First-principles data

According to r²SCAN ΔSCF on r²SCAN+rVV10 geometries, a Hf atom (in C9H24HfN3; bonded to 3 N, and to 3 O of the surface) of the adsorbed product of the step Hf(NEtMe)4 → Hf(NEtMe)3* + NEtMe* on HfO<sub>2</sub>(-111) (monoclinic, clean surface) (coverage 0.76 per nm²) (remark: its lab check passed, but had no case like this; the product may have lower forms; less sure for a transition metal in a compound) has a XPS chemical shift of Hf 4f7/2 from the substrate component of -0.39 eV, a Hf 4f7/2 initial-state shift vs. the substrate line of -0.32 eV and a Hf 4f7/2 core-level shift from the substrate line (final-state part only) of -0.07 eV.